When (La, Li) co-doped SrZrO3 perovskite (1 La and 1 Li on Sr sites per 8 f.u.) (lowest arrangement found, stress-free, space group Pm, pseudocubic axes a ≤ b ≤ c) is calculated with LDA (remark: not checked against measurements; includes local shifts around the defects), the mean Zr polar displacement along the a axis is 0.028 angstrom, the mean polar off-centring of zirconium along the b axis is 0.000 angstrom and the average Zr polar off-centering along c is 0.055 angstrom.
When Ba-deficient perovskite BaZrO3 with 1 Ba-site vacancy and 2 Ba-site La per 8 f.u. (lowest arrangement found, stress-free, space group Pm, pseudocubic axes a ≤ b ≤ c) is calculated with LDA (remark: not checked against measurements; includes local shifts around the defects), the mean Zr polar displacement along the a axis is 0.024 angstrom, the mean polar off-centring of zirconium along the b axis is 0.000 angstrom and the average Zr polar off-centering along c is 0.026 angstrom.
When Mg/La co-doped SrZrO3 perovskite (1 Mg replacing Zr and 2 La replacing Sr per 8 f.u.) (lowest arrangement found, stress-free, space group P1, pseudocubic axes a ≤ b ≤ c) is calculated with LDA (remark: not checked against measurements; includes local shifts around the defects), the mean Zr polar displacement along the a axis is 0.000 angstrom, the mean polar off-centring of zirconium along the b axis is 0.010 angstrom and the average Zr polar off-centering along c is 0.010 angstrom.